Crystal; Symmetry; System; Functional; Density of electronic states g(E) within roughly 0.4 eV on either side of the Fermi level [states/eV per atom]
V₆Cr₇; No. 166; vanadium-site Zr (15-fold site), site fraction 1/24; r²SCAN; 0.978
Ca6ZnGa; I4/mmm; neutral Ga-on-Zn antisite, 32-atom cell; optB88-vdW; 0.854
ZnAl₃; No. 12; Zn-site In, site fraction 1/9; DFT-LDA; 0.371
V₂FeGa; No. 40; neutral vanadium vacancy (site 2 of 2), cell size N_atoms = 32; r²SCAN; 0.814
LaAuZnAs₂; No. 156; -; AM05; 0.124
MgSc₂Au₄Al; No. 166; Mg-site Sn, site fraction 1/4; r²SCAN+D3(BJ)-ATM; 0.414
HgSbP; No. 156; Sb-site S, site fraction 1/9; DFT-LDA; 0.344
Ca₃Rh₈In; No. 160; Rh-site Pd (site 2 of 4), site fraction 1/32; r²SCAN+SOC; 0.920
D022 vanadium trialuminide; No. 139; -; MS-PBEl; 0.265
BaPd2Ge; P63/mmc; neutral Pd vacancy, 32-atom cell; DFT-LDA; 0.574
Rh₃Sn₇; No. 229; neutral antisite Rh on the Sn sublattice (7-fold site), cell size N_atoms = 40; DFT-LDA; 0.405
Sr₂Au₆AgZn; No. 12; neutral Au vacancy (site 2 of 2), cell size N_atoms = 30; TASK; 0.318
Pt2AgCuAl4; Pmm2; -; r²SCAN; 0.275
MoCo3Si4; R3; Ga substituting for Si (next to 6 Co, 1 Mo and 6 Si), 1 in 16; GGA-PBEsol; 0.766
L12 TiPt₃; No. 221; -; DFT-LDA; 0.779
In₃GaP₂Sb₂; No. 160; -; AM05; 0.043
Sc₁₂InAl₃; No. 123; -; r²SCAN+SOC; 1.313
Mo4Ge3Si5; P4mm; -; DFT-LDA; 0.171
ZrIrIn₅; No. 123; Zr-site Hf, site fraction 1/4; vdW-DF-cx; 0.451
In₂GeSTe₂; No. 156; -; r²SCAN; 0.285
Hf₂NbAl; No. 123; -; optPBE-vdW; 1.021
A15 Mo3Al; Pm-3n; -; DFT-LDA; 0.442
Ta4Al2CN; P-3m1; neutral N interstitial, 32-atom cell; r²SCAN+D3(BJ); 0.264
TiRuSi; No. 62; Si-site Ge, site fraction 1/8; mBEEF; 0.440